An ordered monolayer of the silanetriol C18H40O3Si (O-H* + R-Si(OH)3 → O-Si(OH)2R* + H2O, R = octadecyl) on Si(111), with one OH on each top Si atom was studied in r²SCAN+rVV10 on rev-vdW-DF2 geometries (remark: not checked against measurements; the silanes aren't cross-linked; a small difference, which magnifies errors), where its reaction energy per added molecule (on going from 3.13 to 3.91 per nm², negative if favourable) equals -1.5 eV.
Within LAK on r²SCAN geometries, a Ga atom (bonded to 4 O at 1.81 to 1.91 Å) in a-GaZnO (Ga:Zn = 2:1) (quenched sample no. 8, free of defects) (remark: such values missed their lab check; a learned potential made the glass) is found to have a quadrupole coupling C_Q of ⁷¹Ga of 18.5 MHz.
Within DD-PBE0 on HSE06 geometries, the Zn(Al)–Ge(Al) complex in aluminium nitride (charge +1, spin 1/2, about C1 symmetry, nucleus: Ge with 4 N at 1.83 to 1.88 Å, part of the defect, 3.76 Å from the atom with the most spin) (remark: the isotropic part lacks core polarization) is found to have an isotropic ⁷³Ge hyperfine coupling a of 0.80 MHz and an axial ⁷³Ge hyperfine coupling b (A∥ = a + 2b) of -0.06 MHz.
one Hf atom on free-standing 1H-MoS₂ single layer with one column of S (upper and lower) substituted by O was studied in RPBE on r²SCAN+rVV10 geometries (remark: not checked against measurements; the atom pulls one of the sheet's from its place), where its barrier to pass through the sheet from where it lands equals 3.63 eV.